With DFT (LDA), we obtain for SnSi2CO8 (space group P-4m2) a frequency of the lowest Γ-point optical mode (negative values denote imaginary frequencies) of -185.9 cm^-1.

With DFT (LDA), we obtain for CuBiPCl (space group P3m1) a frequency of the lowest Γ-point optical mode (negative values denote imaginary frequencies) of 41.59 cm^-1.